First-principles data

CaAgF₄ in I4₁/a by r2SCAN => net spin moment 0.00 μB per atom
Rb₃U₂PuS₆ in C2/m by r2SCAN+rVV10 => net spin moment 0.92 μB per atom
Ca₂Fe₃O₈ in P1̄ by r2SCAN+U => net spin moment 0.00 μB per atom
NiSn(SO₄)₂ in C2/m by r2SCAN+U => net spin moment 0.00 μB per atom
Ti3Nb2Rh in Cmmm by r2SCAN => net spin moment 0.00 μB per atom
Na₂CdUCl₈ in P2/m by r2SCAN+U => net spin moment 0.17 μB per atom
Fe₅B₂As in I4/mcm by r2SCAN => net spin moment 0.00 μB per atom
LiZr₂Cd₅ in I4/mmm by r2SCAN => net spin moment 0.00 μB per atom
Ag2TiV2Se6 in C2/m by r2SCAN => net spin moment 0.36 μB per atom
CoS₆F₂ in P1̄ by r2SCAN+rVV10 => net spin moment 0.00 μB per atom
sodium hexachloromolybdate(III) in P3̄1c by r2SCAN+U+rVV10 => net spin moment 0.30 μB per atom
Co₂ThPaO₈ in I4̄m2 by r2SCAN+U => net spin moment 0.00 μB per atom